DFT results

At the DFT (r2SCAN) level, strontium silver fluoride (SrAg2F8) in I422 shows an E_form of -2.05 eV per atom.
At the r²SCAN+rVV10 level, Ba2SiTe2S2 in P21/m shows an E_form of -1.63 eV per atom.
At the DFT (r2SCAN) level, Sr2PtScO6 in C2/m shows an E_form of -2.52 eV per atom.
According to DFT (r2SCAN), weberite-type Ag2MgInF7 has an E_form of -2.50 eV per atom.